Formula; Symmetry; Case; Theory; Result
YRh2B2C; I4/mmm; (100) face, 5.6 Å film; HSEsol; mean density of states in a window of roughly ±0.2 eV centred on E_F 0.233 states/eV per atom
MgCd3Ga5; Fmm2; -; HSE06; formation energy 0.03 eV/atom